Calculated properties

Within vdW-DF-C09, tetrataenite (FeNi) (remark: doubtful: it includes the strain energy of another functional's geometry) is found to have a total energy with respect to the C2/m structure of -37.67 meV/atom.
ordered Hf0.5Zr0.5O2 (space group P21/c, No. 14) was studied in PBE, where its total energy with respect to the C2/m structure equals -40.31 meV/atom.